Calculated properties

Compound & Symmetry & Method & Theoretical density [g/cm³] & Energy above the lowest-energy combination of other phases [meV/atom] & E_coh per atom [eV per atom] & Fermi-level density of states [per eV per atom] \\
\hline
RhFe3 & Fm-3m, cubic & DFT-r2SCAN & 8.92 & 23 & 5.00 & 0.28 \\